{"formula": "As2 Ge1 La4", "sg": "No. 122", "case": "phosphorus-on-arsenic substitution (P_{As}), site fraction 1/8", "xc": "HSE06 hybrid DFT", "average DOS within approximately ±0.4 eV of the Fermi level [states/eV per atom]": 0.719}
{"formula": "MgO", "sg": "P63mc", "case": "(11-20) surface, 8.1 Å film", "xc": "revTPSS", "EA [eV]": 2.38, "experiment": "MgO (Fm-3m): electron affinity = 1 eV"}
{"formula": "(11-20) Al1 Ga3 P3 Sb1 surface", "sg": "No. 160", "case": "film thickness 6.0 Å", "xc": "sX-LDA", "remark": "doubtful: it includes the strain energy of another functional's geometry", "γ_surf [J/m^2]": 0.86}
{"formula": "MoRu7", "sg": "P-6m2", "case": "(11-20) surface, 4.1 Å film", "xc": "HISS", "computed band gap Eg [eV]": 0.00}
{"formula": "Cd2 Mg1 Te6 Zn3", "sg": "No. 25", "case": "neutral cadmium-on-tellurium antisite defect (Cd_{Te}) (site 3 of 6), 24-atom supercell, elemental reference states", "xc": "r2SCAN meta-GGA", "formation enthalpy [eV]": 3.54}
{"formula": "Hf2TaIr5", "sg": "Pbam", "xc": "SevenNet-0 (machine-learned potential)", "ΔHf [eV per atom]": -0.83}
{"formula": "zinc-blende beryllium selenide", "case": "tin-on-selenium substitution (Sn_{Se}), site fraction 1/27", "xc": "HSE06 hybrid DFT", "computed largest energy gap near the Fermi level [eV]": 1.031, "computed HOMO-LUMO gap [eV]": 0.000, "total spin magnetic moment of the cell [Bohr magnetons]": 2, "largest local spin magnetic moment μ_spin [Bohr magnetons]": 0.357, "experiment": "undoped BeSe (adamantine, F-43m): band gap = 4.3 eV (300 K)"}
{"formula": "Ag1 Zn2 Zr3", "sg": "No. 123", "case": "neutral silver-on-zirconium antisite defect (Ag_{Zr}) (13-fold site), 24-atom supercell, elemental reference states", "xc": "DFT (PBEsol)", "formation enthalpy [eV]": 0.51}
{"formula": "Cu1 Pd2 Y3", "sg": "No. 164", "case": "lithium-on-palladium substitution (Li_{Pd}) (site 3 of 3), site fraction 1/12", "xc": "DFT (PBEsol)", "average DOS within approximately ±0.4 eV of the Fermi level [states/eV per atom]": 0.688}
{"formula": "Ba3 O8 Sn2 Sr1", "sg": "No. 8", "xc": "MGGAC", "average electron effective mass [m_0]": 0.41}
{"formula": "half-Heusler VRuSb", "sg": "No. 216", "xc": "DFT (PBEsol)", "computed HOMO-LUMO gap [eV]": 0.163}
{"formula": "CaLaNiCu", "sg": "Amm2", "case": "(110) surface, 7.1 Å film", "xc": "DFT (PBEsol)", "average DOS within approximately ±0.2 eV of the Fermi level [states/eV per atom]": 0.690}
{"formula": "(110) Ni1 Rh3 surface", "sg": "No. 47", "case": "film thickness 8.6 Å", "xc": "DFT (PBEsol)", "work function Φ [eV]": 5.29}
{"formula": "MgCN2", "sg": "P63/mmc", "case": "(11-20) surface, 4.9 Å film", "xc": "r²SCAN+rVV10", "γ_surf [J/m^2]": 1.03}
{"formula": "Zn2SSe", "sg": "Pm", "case": "neutral S vacancy (site 4 of 4), 32-atom cell, from the pure elements", "xc": "HSE06 hybrid DFT", "formation enthalpy [eV]": 3.93}
{"formula": "Hf8Si", "sg": "I4/mmm", "case": "(100) surface, 18.6 Å film", "xc": "PET-OMat-S (machine-learned potential)", "γ_surf [J/m^2]": 1.83}
{"formula": "Sn1 Te4 Zr1", "sg": "No. 36", "case": "2D form, 2-layer stack", "xc": "HSE12", "EA [eV]": 3.86}
{"formula": "CdI2-type hafnium ditelluride", "case": "silver-on-hafnium substitution (Ag_{Hf}), site fraction 1/9", "xc": "BEEF-vdW", "substitution energy E_sub [eV]": 3.18}
{"formula": "Ga1 Rh1 Zr1", "sg": "No. 189", "xc": "r2SCAN meta-GGA", "volume [Å³ per atom]": 16.9}
{"formula": "MnGe2", "sg": "I4/mcm", "case": "Zn substituting for Mn, 1 in 8", "xc": "r2SCAN meta-GGA", "remark": "doubtful: two programs disagree under PBEsol", "total spin magnetic moment of the cell [Bohr magnetons]": 13.62}
{"formula": "Ir2Ni", "sg": "Immm", "case": "(001) surface, 11.7 Å film", "xc": "r2SCAN meta-GGA", "work function Φ [eV]": 4.62}
{"formula": "Mg2 Pb5 S5 Se2", "sg": "No. 8", "case": "neutral selenium-on-lead antisite defect (Se_{Pb}) (site 5 of 5), 42-atom supercell, elemental reference states", "xc": "optB86b-vdW", "remark": "doubtful: it includes the strain energy of another functional's geometry", "formation enthalpy [eV]": 2.37}
{"formula": "Bi3 In1 Te6", "sg": "No. 8", "case": "zirconium-on-bismuth substitution (Zr_{Bi}) (site 3 of 3), site fraction 1/9", "xc": "HSE06+D3(BJ)", "remark": "doubtful: it includes the strain energy of another functional's geometry", "substitution energy E_sub [eV]": -1.48}
{"formula": "(11-20) Mo1 Ta2 Ti6 surface", "sg": "No. 147", "case": "film thickness 11.8 Å", "xc": "HSE06 hybrid DFT", "computed band gap Eg [eV]": 0.00}